DFT results

r2SCAN+rVV10 run on hydrogenated amorphous carbon (a-C:H) with 36% H (modelled as C96H54), reaction C=C + HBr → C(Br)-CH of one molecule with one C=C bond, at one 1.37 Å bond picked for a low product, with the attacked C bonded to 1 H and 2 C, and the double bond's other C to 3 C at angles of 108° and 127° to the bond, at the transition state (remark: the glass is a bond-switching model; the highest of 2 saddles) finished: Bader charge of the attacked C = 0.02 e, Bader charge of the double bond's other C = -0.16 e, Bader charge of the molecule's Br = -0.52 e, Bader charge of the transferred H = 0.20 e